germanium diffusion along the Σ11 (113)[11̄0] symmetric tilt grain boundary in face-centered cubic copper by RPBE (remark: the same calculation in r2SCAN missed its lab check) → vacancy-mediated migration barrier of substitutional Ge on Cu sites along [11̄0], as an Ge–vacancy pair 0.37 eV, vacancy-mediated migration barrier of substitutional Ge on Cu sites along [332̄], as an Ge–vacancy pair 0.76 eV